Relaxed structures from a DFT study of interstitial O at the coincidence interface of Si-terminated NiSi2(111) with N-terminated TiN(111)

They can include metastable forms and reference structures, such as a clean host or a free molecule. Learned potentials proposed many of the starting structures, and made any amorphous part.

A slab (N48Ni36Si72Ti36), relaxed in r2SCAN with the first 45 atoms held:
192
Lattice="9.52 3.2978 0 -7.616 6.5957 0 0 0 37.05" pbc="T T F"
Ti 0.306 1.656 12.431
Ti 2.287 3.661 12.417
Ti -0.454 4.377 12.404
Ti -3.348 4.911 12.533
Ti 3.202 8.759 12.548
Ti -2.504 2.222 12.554
Ti 5.094 3.204 12.62
Ti 4.212 5.913 12.556
Ti 1.45 6.527 12.563
Ti -1.447 7.036 12.591
Ti -4.405 7.54 12.559
Ti 0.417 9.352 12.62
N 1.895 2.041 13.598
N -0.888 2.814 13.59
N 1.159 4.834 13.589
N 6.697 3.858 13.659
N -1.688 5.34 13.724
N 0.177 7.631 13.656
N -2.803 8.081 13.655
N 0.099 0.089 13.759
N -3.789 3.319 13.809
N 3.753 4.257 13.755
N -4.71 5.871 13.808
N 3.059 7.093 13.819
Si -4.98 4.329 14.694
Si 1.004 1.163 14.906
Si -1.187 4.036 14.895
Si 2.369 4.491 14.895
Si 6.536 4.207 15.338
Si 0.58 7.601 15.334
Si -3.011 7.752 15.336
Ni -3.132 3.182 15.876
Ni -4.908 6.486 15.88
Ni 2.627 6.594 15.879
Ni 0.74 3.223 16.095
Ni 8.427 3.162 16.114
Ni 4.562 3.312 16.117
Ni -1.251 6.493 16.138
Si -1.142 2.089 16.631
Si 2.664 2.154 16.641
Si 0.696 5.419 16.644
Si -3.08 5.336 16.718
Si 4.481 5.473 16.72
Si -1.163 8.72 16.693
Si 2.723 8.744 16.725
N 1.996 2.124 6.501
N -0.874 2.677 6.501
N -3.728 3.229 6.519
N 6.744 3.774 6.528
N 3.9 4.327 6.516
N 1.041 4.886 6.5
N -1.819 5.434 6.512
N -4.672 5.974 6.519
N 2.944 7.082 6.52
N 0.085 7.636 6.527
N -2.762 8.175 6.526
N 1.986 9.821 6.516
Ti -1.184 1.028 7.331
Ti 3.579 2.681 7.33
Ti 0.721 3.23 7.298
Ti -2.134 3.782 7.319
Ti -4.991 4.329 7.335
Ti 5.485 4.878 7.343
Ti 2.627 5.426 7.323
Ti -0.233 5.98 7.326
Ti -3.09 6.533 7.337
Ti -5.947 7.078 7.322
Ti 1.67 8.173 7.343
Ti -1.183 8.726 7.362
N 0.393 1.575 8.839
N 2.318 3.772 8.839
N -0.547 4.34 8.835
N 5.162 3.218 8.886
N -3.403 4.881 8.879
N -6.265 5.429 8.884
N 7.048 5.429 8.867
N 4.211 5.973 8.884
N 1.366 6.543 8.866
N -1.489 7.083 8.881
N -4.349 7.61 8.866
N 0.394 9.285 8.886
Ti 1.992 2.111 9.978
Ti -0.881 2.685 9.974
Ti 3.898 4.327 10.014
Ti 1.054 4.89 9.973
Ti -1.818 5.434 9.998
Ti -4.673 5.966 10.036
Ti -7.534 6.525 10.014
Ti 5.785 6.53 10.035
Ti 2.951 7.086 10.043
Ti 6.732 3.783 10.067
Ti 0.102 7.642 10.062
Ti -2.766 8.159 10.06
N 0.719 3.228 11.178
N -2.138 3.797 11.239
N 2.64 5.42 11.25
N -5.958 7.066 11.249
N 3.587 2.629 11.268
N -4.992 4.328 11.298
N 8.289 4.347 11.27
N 5.463 4.866 11.302
N -0.192 6.013 11.259
N -3.068 6.52 11.29
N 1.669 8.198 11.301
N -1.184 8.729 11.346
Si -3.106 3.211 18.186
Si -4.945 6.49 18.188
Si 2.647 6.557 18.185
Si 0.744 3.222 18.31
Si 8.411 3.228 18.323
Si 4.517 3.267 18.323
Si -1.188 6.472 18.339
Ni -1.201 2.141 19.034
Ni 2.657 2.074 19.036
Ni 0.771 5.449 19.046
Ni -1.165 8.724 19.028
Ni -3.095 5.382 19.088
Ni 4.518 5.462 19.076
Ni 2.683 8.717 19.095
Si 0.73 1.034 19.799
Si -1.156 4.328 19.802
Si 2.641 4.303 19.796
Si 6.431 4.339 19.796
Si -3.062 7.597 19.822
Si 0.75 7.631 19.823
Si -4.974 4.321 19.871
Si -1.173 2.133 21.37
Si 2.656 2.098 21.369
Si -3.084 5.408 21.396
Si 0.746 5.422 21.375
Si 4.545 5.437 21.38
Si -1.159 8.727 21.375
Si 2.652 8.711 21.401
Ni 0.732 1.025 22.121
Ni -1.162 4.336 22.125
Ni 2.649 4.289 22.117
Ni 6.446 4.341 22.113
Ni -4.973 4.315 22.202
Ni -3.047 7.614 22.163
Ni 0.73 7.62 22.165
Si 0.714 3.218 22.926
Si 4.584 3.237 22.922
Si 8.338 3.25 22.93
Si -4.985 6.534 22.918
Si 2.637 6.494 22.911
Si -3.044 3.219 22.969
Si -1.161 6.493 22.975
Si 0.685 1.058 24.505
Si -4.984 4.316 24.505
Si -1.182 4.298 24.541
Si 2.656 4.299 24.456
Si 6.496 4.366 24.513
Si -3.042 7.624 24.501
Si 0.717 7.595 24.505
Ni 4.594 3.239 25.211
Ni 8.333 3.192 25.203
Ni 0.749 3.264 25.2
Ni -4.959 6.527 25.195
Ni 2.63 6.465 25.199
Ni -3.112 3.255 25.263
Ni -1.174 6.517 25.296
Si 2.634 8.703 25.85
Si 2.651 2.15 25.857
Si -3.098 5.441 26.083
Si 0.728 5.402 26.076
Si 4.542 5.418 26.053
Si -1.143 8.723 26.074
Ni -1.225 2.16 27.507
Si 0.778 3.206 27.58
Si 4.579 3.24 27.603
Si 8.379 3.197 27.593
Si -3.162 3.268 27.588
Si -4.993 6.531 27.633
Si 2.626 6.467 27.59
Si -1.181 6.526 27.709
Ni 2.718 2.149 28.034
Ni 2.65 8.634 28.025
Ni -3.107 5.43 28.387
Ni 0.735 5.406 28.371
Ni 4.517 5.424 28.363
Ni -1.162 8.727 28.374
Ni 0.703 1.037 28.952
Si -1.174 4.197 28.964
Si 6.549 4.391 28.977
Si 0.79 7.664 29.141
Si 2.617 4.253 29.169
Si -5.047 4.377 29.173
Si -3.141 7.649 29.183
Si -1.077 2.069 29.978
Si 2.526 2.069 30.296
Si 2.623 8.843 30.289
Si 0.624 1.088 31.365

A slab (N48Ni36Si72Ti36), relaxed in r2SCAN with the first 45 atoms held:
192
Lattice="9.52 3.2978 0 -7.616 6.5957 0 0 0 37.05" pbc="T T F"
Ti 0.306 1.656 12.431
Ti 2.287 3.661 12.417
Ti -0.454 4.377 12.404
Ti -3.348 4.911 12.533
Ti 3.202 8.759 12.548
Ti -2.504 2.222 12.554
Ti 5.094 3.204 12.62
Ti 4.212 5.913 12.556
Ti 1.45 6.527 12.563
Ti -1.447 7.036 12.591
Ti -4.405 7.54 12.559
Ti 0.417 9.352 12.62
N 1.895 2.041 13.598
N -0.888 2.814 13.59
N 1.159 4.834 13.589
N 6.697 3.858 13.659
N -1.688 5.34 13.724
N 0.177 7.631 13.656
N -2.803 8.081 13.655
N 0.099 0.089 13.759
N -3.789 3.319 13.809
N 3.753 4.257 13.755
N -4.71 5.871 13.808
N 3.059 7.093 13.819
Si -4.98 4.329 14.694
Si 1.004 1.163 14.906
Si -1.187 4.036 14.895
Si 2.369 4.491 14.895
Si 6.536 4.207 15.338
Si 0.58 7.601 15.334
Si -3.011 7.752 15.336
Ni -3.132 3.182 15.876
Ni -4.908 6.486 15.88
Ni 2.627 6.594 15.879
Ni 0.74 3.223 16.095
Ni 8.427 3.162 16.114
Ni 4.562 3.312 16.117
Ni -1.251 6.493 16.138
Si -1.142 2.089 16.631
Si 2.664 2.154 16.641
Si 0.696 5.419 16.644
Si -3.08 5.336 16.718
Si 4.481 5.473 16.72
Si -1.163 8.72 16.693
Si 2.723 8.744 16.725
N 1.996 2.124 6.501
N -0.874 2.677 6.5
N -3.728 3.229 6.519
N 6.744 3.774 6.528
N 3.9 4.328 6.516
N 1.041 4.886 6.5
N -1.82 5.434 6.512
N -4.672 5.974 6.518
N 2.944 7.082 6.52
N 0.085 7.636 6.527
N -2.762 8.175 6.526
N 1.986 9.821 6.516
Ti -1.184 1.028 7.331
Ti 3.579 2.681 7.33
Ti 0.721 3.23 7.297
Ti -2.134 3.782 7.318
Ti -4.992 4.329 7.335
Ti 5.485 4.878 7.342
Ti 2.627 5.426 7.322
Ti -0.233 5.98 7.326
Ti -3.09 6.533 7.337
Ti -5.947 7.078 7.322
Ti 1.67 8.173 7.342
Ti -1.183 8.726 7.362
N 0.393 1.575 8.839
N 2.318 3.772 8.839
N -0.547 4.34 8.835
N 5.162 3.218 8.886
N -3.403 4.881 8.879
N -6.265 5.43 8.884
N 7.048 5.429 8.867
N 4.211 5.973 8.883
N 1.366 6.543 8.866
N -1.489 7.083 8.881
N -4.349 7.61 8.866
N 0.394 9.285 8.886
Ti 1.992 2.112 9.978
Ti -0.881 2.685 9.974
Ti 3.898 4.327 10.014
Ti 1.054 4.89 9.973
Ti -1.818 5.434 9.998
Ti -4.673 5.966 10.036
Ti -7.534 6.525 10.014
Ti 5.785 6.53 10.035
Ti 2.951 7.086 10.043
Ti 6.732 3.783 10.067
Ti 0.102 7.642 10.062
Ti -2.767 8.159 10.06
N 0.719 3.228 11.178
N -2.138 3.797 11.239
N 2.64 5.42 11.25
N -5.958 7.066 11.249
N 3.587 2.629 11.268
N -4.992 4.328 11.298
N 8.289 4.347 11.269
N 5.463 4.866 11.301
N -0.192 6.013 11.259
N -3.068 6.52 11.29
N 1.669 8.198 11.301
N -1.184 8.73 11.346
Si -3.106 3.211 18.185
Si -4.945 6.49 18.187
Si 2.647 6.558 18.185
Si 0.743 3.223 18.31
Si 8.41 3.228 18.323
Si 4.517 3.267 18.323
Si -1.189 6.472 18.339
Ni -1.201 2.142 19.034
Ni 2.657 2.074 19.036
Ni 0.771 5.449 19.046
Ni -1.165 8.725 19.028
Ni -3.095 5.382 19.088
Ni 4.517 5.462 19.076
Ni 2.683 8.717 19.095
Si 0.729 1.034 19.799
Si -1.156 4.328 19.802
Si 2.641 4.303 19.795
Si 6.431 4.34 19.796
Si -3.062 7.598 19.821
Si 0.749 7.632 19.823
Si -4.975 4.321 19.871
Si -1.174 2.134 21.37
Si 2.655 2.099 21.368
Si -3.084 5.408 21.396
Si 0.745 5.423 21.375
Si 4.544 5.438 21.38
Si -1.16 8.728 21.375
Si 2.652 8.711 21.401
Ni 0.732 1.026 22.121
Ni -1.163 4.336 22.124
Ni 2.649 4.289 22.117
Ni 6.445 4.342 22.113
Ni -4.973 4.316 22.201
Ni -3.048 7.615 22.162
Ni 0.729 7.621 22.165
Si 0.713 3.219 22.926
Si 4.584 3.237 22.922
Si 8.338 3.251 22.93
Si -4.986 6.534 22.918
Si 2.636 6.495 22.91
Si -3.045 3.22 22.968
Si -1.162 6.494 22.974
Si 0.684 1.059 24.505
Si -4.985 4.317 24.505
Si -1.183 4.299 24.54
Si 2.655 4.3 24.455
Si 6.495 4.367 24.513
Si -3.043 7.625 24.5
Si 0.716 7.596 24.505
Ni 4.593 3.24 25.21
Ni 8.332 3.194 25.203
Ni 0.747 3.264 25.2
Ni -4.96 6.528 25.195
Ni 2.629 6.466 25.198
Ni -3.112 3.256 25.262
Ni -1.175 6.518 25.295
Si 2.633 8.704 25.848
Si 2.65 2.151 25.856
Si -3.099 5.442 26.082
Si 0.727 5.404 26.074
Si 4.541 5.419 26.052
Si -1.143 8.724 26.073
Ni -1.225 2.162 27.497
Si 0.778 3.207 27.58
Si 4.579 3.242 27.602
Si 8.38 3.199 27.592
Si -3.163 3.27 27.587
Si -4.994 6.532 27.633
Si 2.625 6.468 27.59
Si -1.181 6.528 27.708
Ni 2.718 2.151 28.033
Ni 2.649 8.635 28.024
Ni -3.107 5.431 28.385
Ni 0.735 5.407 28.369
Ni 4.517 5.426 28.361
Ni -1.162 8.729 28.373
Ni 0.703 1.04 28.949
Si -1.174 4.197 28.961
Si 6.549 4.392 28.975
Si 0.789 7.665 29.14
Si 2.616 4.255 29.168
Si -5.048 4.378 29.172
Si -3.141 7.65 29.182
Si -1.077 2.07 29.975
Si 2.527 2.071 30.294
Si 2.622 8.845 30.287
Si 0.625 1.09 31.363

A slab (N48Ni36OSi72Ti36), relaxed in r2SCAN with the first 45 atoms held:
193
Lattice="9.52 3.2978 0 -7.616 6.5957 0 0 0 37.05" pbc="T T F"
Ti 0.306 1.656 12.431
Ti 2.287 3.661 12.417
Ti -0.454 4.377 12.404
Ti -3.348 4.911 12.533
Ti 3.202 8.759 12.548
Ti -2.504 2.222 12.554
Ti 5.094 3.204 12.62
Ti 4.212 5.913 12.556
Ti 1.45 6.527 12.563
Ti -1.447 7.036 12.591
Ti -4.405 7.54 12.559
Ti 0.417 9.352 12.62
N 1.895 2.041 13.598
N -0.888 2.814 13.59
N 1.159 4.834 13.589
N 6.697 3.858 13.659
N -1.688 5.34 13.724
N 0.177 7.631 13.656
N -2.803 8.081 13.655
N 0.099 0.089 13.759
N -3.789 3.319 13.809
N 3.753 4.257 13.755
N -4.71 5.871 13.808
N 3.059 7.093 13.819
Si -4.98 4.329 14.694
Si 1.004 1.163 14.906
Si -1.187 4.036 14.895
Si 2.369 4.491 14.895
Si 6.536 4.207 15.338
Si 0.58 7.601 15.334
Si -3.011 7.752 15.336
Ni -3.132 3.182 15.876
Ni -4.908 6.486 15.88
Ni 2.627 6.594 15.879
Ni 0.74 3.223 16.095
Ni 8.427 3.162 16.114
Ni 4.562 3.312 16.117
Ni -1.251 6.493 16.138
Si -1.142 2.089 16.631
Si 2.664 2.154 16.641
Si 0.696 5.419 16.644
Si -3.08 5.336 16.718
Si 4.481 5.473 16.72
Si -1.163 8.72 16.693
Si 2.723 8.744 16.725
O 0.72 3.229 3.766
Ti 0.72 3.231 5.385
N 2.039 2.089 6.337
N -0.93 2.659 6.335
N 1.051 4.946 6.335
N -3.724 3.229 6.537
N 6.746 3.781 6.543
N 3.899 4.329 6.501
N -1.82 5.436 6.496
N -4.674 5.981 6.536
N -7.535 6.526 6.501
N 2.939 7.08 6.538
N 0.087 7.633 6.542
N -2.768 8.177 6.542
Ti -1.145 1.098 7.263
Ti 3.499 2.684 7.263
Ti -2.06 3.756 7.253
Ti -4.992 4.331 7.336
Ti 5.482 4.879 7.341
Ti 2.564 5.377 7.256
Ti -0.195 5.913 7.259
Ti -3.088 6.533 7.335
Ti -5.961 7.158 7.257
Ti 1.669 8.177 7.341
Ti -1.184 8.728 7.361
N 0.381 1.527 8.886
N -2.449 2.14 8.854
N 5.177 3.226 8.911
N 2.366 3.787 8.886
N -0.583 4.375 8.881
N -3.414 4.895 8.905
N 4.228 5.977 8.91
N 1.36 6.52 8.854
N -1.502 7.094 8.906
N -4.366 7.628 8.854
N 3.249 8.712 8.91
N 0.392 9.269 8.911
Ti 1.973 2.127 9.891
Ti -0.857 2.694 9.887
Ti 1.05 4.863 9.886
Ti -3.723 3.247 10.03
Ti 3.918 4.33 9.999
Ti -1.832 5.446 9.982
Ti -4.693 5.966 10.031
Ti 2.96 7.065 10.038
Ti 1.982 9.803 9.999
Ti 6.747 3.778 10.063
Ti 0.092 7.631 10.055
Ti -2.768 8.173 10.055
N 0.72 3.228 11.162
N -2.129 3.793 11.237
N 2.632 5.415 11.247
N -5.958 7.075 11.246
N 3.578 2.633 11.267
N -4.992 4.328 11.297
N 8.297 4.352 11.268
N 5.47 4.868 11.306
N -0.191 6.003 11.257
N -3.074 6.526 11.295
N 1.667 8.19 11.305
N -1.183 8.729 11.346
Si -3.105 3.209 18.187
Si -4.941 6.487 18.19
Si 2.651 6.562 18.19
Si 0.741 3.218 18.309
Si 8.412 3.231 18.323
Si 4.515 3.27 18.324
Si -1.185 6.474 18.339
Ni -1.203 2.139 19.041
Ni 2.653 2.071 19.033
Ni 0.774 5.446 19.035
Ni -1.165 8.729 19.018
Ni -3.085 5.377 19.091
Ni 4.521 5.465 19.086
Ni 2.686 8.727 19.1
Si 0.728 1.04 19.813
Si -1.146 4.326 19.809
Si 2.64 4.3 19.787
Si 6.431 4.335 19.805
Si -3.061 7.599 19.806
Si 0.749 7.632 19.798
Si -4.972 4.327 19.868
Si -1.178 2.136 21.38
Si 2.649 2.097 21.368
Si -3.075 5.409 21.401
Si 0.753 5.42 21.363
Si 4.546 5.446 21.392
Si -1.166 8.731 21.363
Si 2.65 8.729 21.407
Ni -1.14 4.335 22.139
Ni 2.651 4.287 22.102
Ni 6.44 4.334 22.135
Ni -3.05 7.615 22.128
Ni 0.72 7.62 22.12
Ni 0.72 1.046 22.153
Ni -4.974 4.338 22.2
Si -3.041 3.228 22.934
Si 4.57 3.222 22.925
Si 8.338 3.234 22.913
Si 2.627 6.499 22.866
Si -4.988 6.562 22.935
Si 0.735 3.228 22.962
Si -1.169 6.503 22.958
Si 2.664 4.294 24.45
Si -4.973 4.357 24.499
Si 6.522 4.367 24.542
Si -3.059 7.631 24.473
Si 0.707 7.585 24.454
Si 0.644 1.092 24.587
Si -1.144 4.269 24.559
Ni 2.617 6.481 25.127
Ni 8.326 3.138 25.176
Ni 4.58 3.221 25.217
Ni -3.078 3.268 25.204
Ni -4.968 6.595 25.217
Ni 0.8 3.284 25.266
Ni -1.191 6.51 25.269
Si 4.546 5.439 25.924
Si 2.652 8.692 25.863
Si 2.664 2.169 26.078
Si -3.11 5.441 26.065
Si 0.721 5.448 26.063
Si -1.177 8.719 26.059
Ni -1.124 2.06 26.56
Si -3.033 3.227 27.517
Si 8.346 3.178 27.514
Si 2.576 6.469 27.497
Si 0.667 3.212 27.62
Si 4.515 3.266 27.579
Si -5.04 6.614 27.603
Si -1.219 6.587 27.64
Ni 2.664 8.593 28.047
Ni 4.527 5.504 28.125
Ni 2.671 2.227 28.407
Ni -3.135 5.445 28.354
Ni 0.671 5.449 28.376
Ni -1.204 8.794 28.373
Ni 0.504 1.07 28.582
Si -1.349 2.141 29.005
Si -3.098 7.645 29.102
Si 0.772 7.731 29.136
Si -1.238 4.499 29.175
Si 2.654 4.46 29.16
Si 4.499 7.641 29.238
Si 6.109 4.315 29.374
Si 2.583 9.073 30.272
Si 1.631 1.555 30.454
Si 4.349 5.492 30.544
